compound  symmetry  system  functional  average Al–O bond length over 3 bonds to the defect Al [angstrom]
hexagonal La2O3  P-3m1  vacancy-Al pair (Vac_{O}–Al_{La}), q = 0, 4-fold coordinated O site, C1 symmetry (nearly Cs)  HSE06 at r²SCAN's lattice  1.852